DFT results

Formula & Symmetry & System & Theory & Remark & Result \\
\hline
Ca$_{6}$Ag$_{6}$SbAsP$_{4}$ & P$\bar{6}$ & - & PET-MAD-S 1.6 (machine-learned potential) & - & transverse speed of sound in a polycrystal 2.702 km/s; elastic Debye temperature 323.6 K \\
LiFeP & P4/nmm & selenium replacing phosphorus (Se$_{P}$), on 1 of 8 sublattice sites & r2SCAN+SOC & doubtful: it includes the strain energy of another functional's geometry & substitution energy 0.45 eV \\